Sc2Hf2Pd9Pt3 [C2/m] | r²SCAN | E_f: -1.0 eV per atom